Computed values

At the r²SCAN with HSE06 band edges level, an oxygen-for-nitrogen substitution (O_N) in hexagonal magnesium cyanamide in P63/mmc, No. 194 shows a (+/0) defect level above the top of the valence band of 3.03 eV, a (+/0) defect level below the bottom of the conduction band of 1.94 eV, a (0/-) defect level above the top of the valence band of 3.36 eV and a (0/-) defect level below the bottom of the conduction band of 1.61 eV.
According to DFT-r2SCAN, the (21-30) surface of Al5C3N in P63mc (ending in Al3CN over Al4C4, from the bulk band edges) has an ionization potential of 4.3 eV.
At the DFT-HSE06 level, the (110) surface plane of orthorhombic Pr3SbO7 in Cmcm, No. 63 (terminated by half a layer of O over O, from the bulk band edges) (remark: 4f levels left out) shows an ionization potential of 6.6 eV.
According to DFT-r2SCAN, the (110) surface plane of monoclinic IrYO5 in C2/c, No. 15 (terminated by O over O and O) has an E_vac − EF of 6.7 eV.